DFT results

r2SCAN+rVV10 run on Mo2ReS3Se3, sheet (remark: doubtful) finished: workfunction = 4.22 eV
PBE run on SnTe4Zr, free-standing 2D crystal finished: workfunction = 5.28 eV
LDA run on NbS2Se2Ta, free-standing 2D crystal, +1.6% in-plane biaxial strain finished: workfunction = 5.21 eV
PBE run on NbS4W, free-standing 2D crystal finished: workfunction = 5.90 eV
revPBE run on SSeTe2Ti2, free-standing 2D crystal finished: workfunction = 4.87 eV
revPBE run on C (carbon), free-standing 2D crystal, +2% in-plane uniaxial strain perpendicular to the shortest lattice vector finished: workfunction = 4.23 eV
r²SCAN run on ReSSe3W, free-standing 2D crystal (remark: doubtful) finished: workfunction = 4.20 eV
PBEsol run on NbOS, free-standing 2D crystal, +2.4% in-plane biaxial strain (remark: doubtful) finished: workfunction = 6.09 eV
revPBE run on TiSSe, sheet, -1.2% uniaxial strain in its plane, at right angles to a shortest lattice vector finished: workfunction = 5.38 eV
PW91 run on CSiSnZr, free-standing 2D crystal (remark: doubtful) finished: workfunction = 4.55 eV
PBE run on S2Se2SnZr, free-standing 2D crystal finished: workfunction = 5.95 eV
LDA run on NbS4Se4TaZr2, free-standing 2D crystal, +1.5% in-plane biaxial strain (remark: doubtful) finished: workfunction = 5.45 eV